Computed values

Within PET-OMat-S (machine-learned potential), a sheet of Mo2S3Se (-1.5% uniaxial strain along a shortest lattice vector) is found to have an energy relative to the unstrained cell of 2.418 meV/atom and a uniaxial stress, positive in tension of -1.766 N/m.

Within REBO (force field), a sheet of MoS2 (+2.4% biaxial strain in its plane) is found to have an energy relative to the unstrained cell of 19.97 meV/atom and a mean in-plane stress, positive in tension of 4.398 N/m.

Within GFN1-xTB (tight binding), the indium gallium aluminum phosphide In2Ga5AlP8 in P3m1 (+1% uniaxial strain along [1-100]) is found to have an energy relative to the unstrained cell of 0.681 meV/atom and a uniaxial stress, positive in tension of 0.949 GPa.

Within MACE-MPA-0 (machine-learned potential), the lead zirconium tin oxide Pb2ZrSnO6 in R3m (-0.8% biaxial strain in the (0001) plane) is found to have an energy relative to the unstrained cell of 1.495 meV/atom and a mean in-plane stress, positive in tension of -2.043 GPa.

Within SevenNet-0 (machine-learned potential), the cobalt nickel silicide Co3NiSi8 in C2/m (+1% biaxial strain in the (001) plane, other dimensions held) is found to have an energy relative to the unstrained cell of 2.566 meV/atom and a mean in-plane stress, positive in tension of 3.089 GPa.

the aluminum tantalum niobium oxide Al2TaNbO8 in Cm (+1.2% biaxial strain in the (001) plane) was studied in PBEsol, where its energy relative to the unstrained cell equals 4.034 meV/atom and its mean in-plane stress, positive in tension equals 4.466 GPa.

BaSrHf2O6 in P4/mmm (+1.6% biaxial strain in the (001) plane, other dimensions held) was studied in vdW-DF-cx, where its energy relative to the unstrained cell equals 9.430 meV/atom and its mean in-plane stress, positive in tension equals 6.305 GPa.

Within SevenNet-0 (machine-learned potential), Pt2Ni6GeSi7 in Pm (-1% biaxial strain in the (001) plane) is found to have an energy relative to the unstrained cell of 1.231 meV/atom and a mean in-plane stress, positive in tension of -1.507 GPa.